* Sr$_5$CuF$_{12}$ (space group Cmm2): r²SCAN density 4.16 g/cm³, energy above competing phases 68 meV/atom, cohesive energy 5.08 eV/atom
* AgSr$_2$CuO$_4$ (space group P4/mmm): r²SCAN formation energy -1.81 eV/atom